ordered In0.2Ga0.4Al0.4N (space group Imm2, #44), neutral Ga monovacancy (V_Ga), 30-atom cell, from the pure elements by hybrid DFT (HSE06) → formation enthalpy 7.72 eV
Ta3Ru (space group Pm-3n), neutral N interstitial, 32-atom cell, Ta-rich by PET-OMat-S (machine-learned potential) → formation enthalpy 0.09 eV
Rb2CaZn2Se4 (space group C2/m), neutral Ca vacancy, 36-atom cell, from the pure elements by hybrid DFT (HSE06) (remark: doubtful: it includes the strain energy of another functional's geometry) → formation enthalpy 6.82 eV
Al5 As5 Ga1 P1 (space group R3, #146), neutral As monovacancy (V_As) (site 1 of 3), 24-atom cell, from the pure elements by DFT (PBEsol) (remark: doubtful) → formation enthalpy 3.83 eV
Bi3 Ca5 (space group P63/mcm, #193), neutral Ca monovacancy (V_Ca) (3-fold site), 32-atom cell, Ca-rich by SevenNet-l3i5 (machine-learned potential) → formation enthalpy 1.28 eV
ordered GaAs0.25Sb0.75 (space group Cm, #8), neutral Ga monovacancy (V_Ga) (site 3 of 6), 32-atom cell, from the pure elements by DFT (PBEsol) → formation enthalpy 1.95 eV
Ir7 Pt1 (space group Fm-3m, #225), neutral Ir monovacancy (V_Ir) (next to 12 Ir), 32-atom cell, Ir-rich by MS-B86bl (remark: doubtful: it includes the strain energy of another functional's geometry) → formation enthalpy 2.28 eV
In2GaPSb2 (space group I-4m2), neutral Ga-on-Sb antisite, 30-atom cell, from the pure elements by WC (remark: doubtful: it includes the strain energy of another functional's geometry) → formation enthalpy 1.11 eV